Formula	Symmetry	Case	Functional	Remark	Migration barrier for 3D diffusion without ZPE correction [eV]	3D diffusion barrier with r2SCAN zero-point correction [eV]
tantalum heminitride	P3̄1m	Br diffusing interstitially	PBEsol on rescaled r2SCAN geometries	not checked against measurements; the lowest interstitial has a host atom off its site, which may take a high barrier to reach; in the undisturbed crystal it would dissolve less, bind to vacancies more strongly and perhaps move faster; the small cell strains the interstitial, raising its energy; the small cell strains the saddle, raising its energy; reaching this path from the most stable site may cost more	2.39	2.39
vanadium(III) nitride	P6̄m2	F diffusing interstitially, on the way F takes a site of N and pushes that atom out	r2SCAN+rVV10 on rescaled r2SCAN geometries	not checked against measurements; a lower path may have been missed	4.10	4.05
ZrSi2	Cmcm	Ar migration by the interstitial mechanism, at rest Ar takes a site of Si and pushes that atom out	PBEsol on rescaled r2SCAN geometries	not checked against measurements; the small cell strains the saddle, raising its energy; reaching this path from the most stable site may cost more	3.74	3.73
tungsten hemicarbide	P3̄1m	N diffusing interstitially, at rest N takes a site of C and pushes that atom out	RPBE on rescaled r2SCAN geometries	not checked against measurements; the lowest interstitial has a host atom off its site, which may take a high barrier to reach; in the undisturbed crystal it would dissolve less, bind to vacancies more strongly and perhaps move faster; reaching this path from the most stable site may cost more	1.96	1.94
VC	Fm-3m	B migration by the interstitial mechanism	r2SCAN+rVV10 on rescaled r2SCAN geometries	not checked against measurements; run without spin, though r2SCAN would give the crystal moments	2.28	2.28
elemental tantalum	Im3̄m	Br diffusing interstitially	r2SCAN+rVV10 on rescaled r2SCAN geometries	not checked against measurements	0.71	0.69
divanadium nitride	P3̄1m	C diffusing interstitially, on the way C takes a site of N and pushes that atom out	RPBE on rescaled r2SCAN geometries	not checked against measurements; the lowest interstitial has a host atom off its site, which may take a high barrier to reach; in the undisturbed crystal it would dissolve less, bind to vacancies more strongly and perhaps move faster	2.65	2.61
pentatitanium trisilicide	P6₃/mcm	H diffusing interstitially	RPBE on rescaled r2SCAN geometries	not checked against measurements	1.36	1.38
Ta4N3	I4/mmm	H migration by the interstitial mechanism	RPBE on rescaled r2SCAN geometries	not checked against measurements	3.11	3.24
platinum	Fm3̄m	S diffusing interstitially	r2SCAN+rVV10 on rescaled r2SCAN geometries	not checked against measurements; run without spin, though r2SCAN would give the crystal moments; the small cell strains the interstitial, raising its energy; the small cell strains the saddle, raising its energy	0.96	0.93